Calculated properties

compound & symmetry & case & method & remark & isotropic hyperfine coupling constant of ¹⁷⁷Hf [MHz] & dipolar ¹⁷⁷Hf hyperfine coupling constant T (A∥ = a$_{iso}$ + 2T) [MHz] \\
\hline
monoclinic hafnium(IV) oxide & P2$_{1}$/c & aluminum–lithium defect pair (Al$_\text{Hf}$–Li$_\text{i}$), charge +1, spin 1/2, about C1 symmetry, nucleus: Hf with 7 O at 2.06 to 2.21 Å, 3.19 Å from the atom with the most spin & DD-PBE0 on HSE06 geometries & the isotropic part lacks core polarization & -8.08 & -0.39 \\